First-principles data

When La2Ni2In in Cmmm is calculated with PBEsol, the K0 is 71 GPa. When monoclinic Mg35Mn4GeO40 in Cm is calculated with r2SCAN+U, the K0 is 159 GPa. We ran r2SCAN on orthorhombic CaMgGe in Pnma and found that its K0 is 51 GPa. We ran r2SCAN on orthorhombic Ra3GaN3 in Pnma and found that its K0 is 31 GPa. When rhombohedral LaPt3Au2 in R3m is calculated with r2SCAN, the K0 is 162 GPa. We ran r2SCAN+rVV10 on rhombohedral LiBiO3 in R-3 and found that its K0 is 74 GPa. We ran PBEsol on hexagonal Zr2Nb2C3As in P63/mmc and found that its K0 is 231 GPa. We ran r2SCAN+U on triclinic PrBi8Fe7(BO3)16 in P1 and found that its K0 is 137 GPa. When rhombohedral Hf2Zr3Ge5 in R-3m is calculated with r2SCAN, the K0 is 118 GPa. When trigonal SrTh2SiBi2 in P-3m1 is calculated with r2SCAN+rVV10, the K0 is 59 GPa. We ran r2SCAN+rVV10 on hexagonal W2MoSe6 in P63/mcm and found that its K0 is 49 GPa. When ScNbFeAl3 in R-3m is calculated with r2SCAN, the K0 is 125 GPa.